Task: estimate the r2SCAN, Reuss's bound at 300 K result for Hf₃Zr₂Si₄ (space group P4₁2₁2, no. 92).
Answer: r2SCAN-calculated K_Reuss at 300 K 144.2 GPa

Q: What does HSE06 with spin-orbit coupling, on the junction's k-mesh give for Rb₂SnO₂ (space group P1̄, no. 2)?
A: The theoretical band gap of the junction material with spin-orbit coupling is 2.26 eV.

Task: estimate the DFT-r2SCAN result for α-NiMoO₄.
Answer: mass per unit volume 4.99 g/cm^3, decomposition energy ΔE_d (compound minus competing phases) -69 meV atom⁻¹ and cohesive energy per atom 5.45 eV atom⁻¹

Task: estimate the r2SCAN+rVV10 result for ordered Mg₀.₇₅Zn₀.₂₅S (space group Pmn2₁, no. 31).
Answer: formation energy from the elements -1.5 eV atom⁻¹